Computed values

HSE06 (partly with r2SCAN force constants) + T-matrix and Boltzmann transport gives H on N's site in wurtzite GaN (P63mc) (neutral, H relaxed off the site, like an interstitial beside a vacancy, 1e20 defects/cm³, averaged over directions) (remark: the same calculation in r2SCAN missed its lab check; from a small supercell, whose images affect the defect strongly) a reduction in lattice thermal conductivity at 300 K of 65 % and a Δ(1/κ) at 300 K of 7.7 m K/kW.

HSE06 (partly with r2SCAN force constants) + T-matrix and Boltzmann transport gives N on C's site in 4H-SiC (P63mc) (4H polytype, hexagonal (h) C site, charge +1, no free-carrier scattering, 1e20 defects/cm³, averaged over directions) (remark: the same calculation in r2SCAN missed its lab check on dopants that give free carriers; the defect's scattering is probably a little low) a reduction in lattice thermal conductivity at 300 K of 3.5 % and a Δ(1/κ) at 300 K of 0.076 m K/kW.